RPBE at r2SCAN's lattice gives the N$_\text{O}$ defect in low quartz (silica) (charge state 0, C1 symmetry) an average distance between the defect N atom and 2 neighboring Si atoms of 1.713 Å.